DFT results

r2SCAN+rVV10 run on ferroelectric Pca2_1 HfO2(111) film sandwiched between Ru(0001) electrodes under short-circuit conditions, 6 cation planes thick, hcp Ru strained to fit the film, abrupt single-domain model, polarization counted from cubic fluorite, with 1/2 O added and 1/2 H added for each outermost cation at its top interface, at the top electrode (remark: this method missed its lab check; includes any change in the interface's bonding) finished: change in the electron barrier on polarization switching (pointing away from the electrode minus toward it) = 0.17 eV, effective screening length = 0.023 Å
optB88-vdW//rev-vdW-DF2 run on TaF5(ads) on Al3Ta(110) with Al termination and a precoverage of 17.2 Al/nm², simulation cell of 1.4 nm² in the surface plane (remark: the same calculation in rev-vdW-DF2 missed its lab check on clean surfaces) finished: adsorption energy (negative if bound) = -1.01 eV, change in adsorption energy from the clean surface (positive if weaker) = 1.34 eV
DFT-HSE06 run on bixbyite In2O3 [#206], substitutional Rh on the In site, 6-fold O-coordinated In site, mean distance 2.18 Å, total magnetic moment 2 μB for q = +2 and 1 μB for q = +1 (remark: such values missed their lab check) finished: emission width at 0 K (electron capture at charge +2) = 0.47 eV
DFT-r2SCAN run on Ru at the interface of a Σ13 (510)[001] symmetric tilt bicrystal of fcc Cu, solute coverage 1.02 atoms/nm² (remark: this method missed its lab check) finished: segregation energy from its most stable site in bulk Cu (negative if bound) (most stable site) = -0.28 eV
optB88-vdW//rev-vdW-DF2 run on CH3F adsorbed on Si-terminated ZrSi2(021) (axes c < a < b) (remark: the same calculation in rev-vdW-DF2 missed its lab check) finished: adsorption energy (negative if bound) = -0.35 eV, formation energy (against CH4(g), HF(g) and H2(g)) = 0.73 eV
TASK on r2SCAN geometries run on CdSe:In (wurtzite, P63mc) with In_Cd on 6.25% of the Cd sublattice, 1.1×10²¹ cm⁻³, non-SOC calculation, ordered array of charge-neutral dopants, undoped r2SCAN+rVV10 cell parameters (remark: not checked against measurements) finished: mean energy of the In s level in the conduction band (above the valence band edge) = 2.94 eV, bottom of the In s level in the conduction band (above the valence band edge) = 2.24 eV, top of the In s level in the conduction band (above the valence band edge) = 3.21 eV, filling of the In s level in the conduction band = 34 %, share on In of the In s level in the conduction band = 34 %
r2SCAN-D4/SMD//B3LYP-D4 run on aqueous Si-N scission of Si(OH)F2-NHSiH3 (SiN cluster model) by 2 HF, explicit solvation by 3 extra waters, 1 molar etchant in preassociated form, associative channel (remark: this method missed its lab check; ωB97M-V's Si-N barriers are far below those from measured etch rates) finished: Gibbs energy barrier at 25 °C (largest rise from the reactants or any minimum reached first) = 34.0 kJ/mol, log10 of the Eyring rate per bond in s⁻¹ (25 °C, 1 mol/L of preassociated etchant) = 6.8
LAK on r2SCAN geometries run on amorphous InGaZnO4, Ga atom (bonded to 3 O and 1 H; to 4 O without the defect; 1.44 Å from the defect) at an O vacancy with one H 2.4 Å away (charge -1; as H on metal; the missing O was bonded to 3 In and 1 Ga; the metals nearest to the vacant site are Ga at 1.4 Å, In at 1.9 Å, In at 2.1 Å, In at 2.5 Å and Ga at 3.4 Å) (remark: such values missed their lab check; a learned potential made the glass; it may ionize in a larger cell; metals trap two of the electrons, and in HSE06 such forms are almost never as stable as charge +1) finished: quadrupole coupling C_Q of ⁷¹Ga = 7.3 MHz
r2SCAN ΔSCF run on amorphous gallium zinc oxide with an atomic Ga:Zn ratio of 1:1, Zn atom (neighbours O at 1.92, 2.09 and 2.11 Å; H at 1.71 Å; nearest metal Zn at 2.72 Å; 1.71 Å from the defect) at an O vacancy holding two H (charge 0; as two H on metals; the missing O was bonded to 1 Ga and 2 Zn; nearest metals Ga at 1.8 Å, Zn at 2.0 Å, Zn at 2.1 Å, Zn at 2.8 Å and Zn at 3.7 Å) (remark: not checked against measurements; a learned potential made the glass) finished: core-level Zn 2p binding-energy shift (relative to its element's mean in the defect-free film) = 0.07 eV
r2SCAN+rVV10//rev-vdW-DF2 run on *AlH(CH3)2Cl + *Cu → *Al(CH3)2Cl + *CuH on CuAl2(101) (θ phase, Al/Cu-terminated) (remark: this method puts whole depositions too far uphill; a bond is so stretched that an adsorbate may be little more than its pieces) finished: reaction energy (each species adsorbed separately) = 0.02 eV
HSE06 + transition-state theory with a kT/h prefactor run on O vacancy near the SiO2/4H-SiC interface on the polar basal-plane faces, 5.2 Å into the amorphous SiO2 from interface 1, the Si face, (0001), of 4H-SiC against SiO2, total charge +1, reaction: Si-H-Si → Si-Si + H on a nearby anion (remark: one path at one site in one model; not checked against measurements) finished: log10 of the zero-point-corrected forward rate per second (at 125 °C) = -17.2, log10 of the zero-point-corrected forward rate per second (at 400 °C) = -4.7
r2SCAN ΔSCF on r2SCAN+rVV10 geometries run on surface-fluorinated (-111)-oriented monoclinic HfO2 (fluorine areal density 18.3 nm⁻²), surface Hf atom (bonded to 4 F and O, and to N of the adsorbate; 0.1 Å above the adsorbate-free surface's top heavy atom) beside intact adsorbed Hf(NEtMe)4, θ = 0.76 nm⁻² (remark: its lab check passed, but had no case like this; the surface is metastable, as it has a lower form; a bond of the surface opens; less sure for a transition metal in a compound) finished: initial-state part of the Hf 4f7/2 shift (relative to the substrate's own line) = 0.04 eV